wurtzite-stannite Cu2ZnGeS4 [Pmn21], -1.6% uniaxial strain along [010]; r2SCAN; hole mass (harmonic mean over directions) 0.516 m_e; energy relative to the unstrained cell 1.541 meV/atom; uniaxial stress, positive in tension -1.598 GPa
Sn3P4 [P-43m]; OFR2; hole mass (harmonic mean over directions) 0.416 m_e
orthorhombic Li6TaBiO8 [Fmm2, no. 42]; HSE06 (remark: doubtful); hole mass (harmonic mean over directions) 2.017 m_e
NaCl-type strontium oxide; rev-vdW-DF2; hole mass (harmonic mean over directions) 0.832 m_e; shear modulus (Hill average) 59.54 GPa; Young's modulus (Hill average) 146.7 GPa; Poisson's ratio (Hill average) 0.232; longitudinal speed of sound in a polycrystal 5.841 km/s; transverse speed of sound in a polycrystal 3.452 km/s; vs lab value: shear modulus = 58.7 GPa (300 K, Hill average of single-crystal elastic constants), Young's modulus = 146.9 GPa (240 K, Hill average of single-crystal elastic constants), Poisson's ratio = 0.21 (cubic, polycrystal, 293 K), longitudinal speed of sound = 5.77 km/s (rock salt, polycrystal), transverse speed of sound = 3.435 km/s (rock salt, single crystal, 298 K, Hill average from single-crystal constants, ultrasonic pulse)
trigonal Mg8S5Se2Te [P3m1, no. 156]; PBEsol; hole mass (harmonic mean over directions) 0.444 m_e
α-La2WO6; r2SCAN (remark: doubtful); hole mass (harmonic mean over directions) 2.684 m_e
tetragonal AgPbSeF [P4/nmm, no. 129]; PBEsol; hole mass (harmonic mean over directions) 0.510 m_e
orthorhombic copper metasilicate (CuSiO3) [Pmma, no. 51], -2.4% (001) biaxial strain, out-of-plane dimension fixed; r2SCAN+D3(BJ) (remark: not the ground state; doubtful); hole mass (harmonic mean over directions) 2.003 m_e
As4N6O [Pnnm]; r2SCAN (remark: doubtful); hole mass (harmonic mean over directions) 2.152 m_e
Be2Sn2P3Sb [C2]; r2SCAN+SOC; hole mass (harmonic mean over directions) 0.179 m_e
C6Cl4Se6Ru2 [C2/m], at 2 GPa; rVV10; hole mass (harmonic mean over directions) 1.285 m_e
C6H6IP [P21/m], -2.4% uniaxial strain along [010]; rVV10; hole mass (harmonic mean over directions) 2.620 m_e; energy relative to the unstrained cell 0.476 meV/atom; uniaxial stress, positive in tension -0.480 GPa
trigonal RaBi2O6 [P-31m, no. 162]; r2SCAN; hole mass (harmonic mean over directions) 1.845 m_e
monoclinic C6H8N8O8 [C2/m, no. 12], at 4.5 GPa; LDA; hole mass (harmonic mean over directions) 1.050 m_e
monoclinic Na2ScSbS4 [P2/m, no. 10]; PBEsol (remark: doubtful); hole mass (harmonic mean over directions) 0.387 m_e
monoclinic Cd3ZnTe2Se2 [Cm, no. 8], P1 ordered phase, 50% dissimilar pairs; PBEsol (remark: doubtful); hole mass (harmonic mean over directions) 0.137 m_e
Ne [Im-3m], +2% biaxial strain in the (001) plane; HSE06+D3 (remark: doubtful: two programs disagree under rVV10); hole mass (harmonic mean over directions) 5.793 m_e
C6H8In2O4 [P-1]; TM (remark: doubtful); hole mass (harmonic mean over directions) 1.599 m_e
monoclinic Ag2CdSiS2Se2 [C2, no. 5], uniaxial strain ε = +1.6% along [010]; r2SCAN; hole mass (harmonic mean over directions) 1.043 m_e; energy relative to the unstrained cell 0.537 meV/atom; uniaxial stress, positive in tension 0.479 GPa
GeH3Cl [Cmc21], -2% biaxial strain in the (001) plane; r2SCAN+D3(BJ) (remark: doubtful); hole mass (harmonic mean over directions) 1.444 m_e
trigonal Hg3Mg5S7Se [P3m1, no. 156]; r2SCAN; hole mass (harmonic mean over directions) 0.424 m_e
PbZrSi2O7 [C2], on the lattice of CaZrSi2O7; HLE16 (remark: doubtful); hole mass (harmonic mean over directions) 1.967 m_e
monoclinic C4H10N2S4 [P21/c, no. 14], sheared by +4.5% between the [010] and [001] axes; LDA; hole mass (harmonic mean over directions) 1.321 m_e
triclinic C12H16Cl4N2O6Pt [P-1, no. 2], at 4 GPa; r2SCAN+SOC (remark: doubtful); hole mass (harmonic mean over directions) 5.303 m_e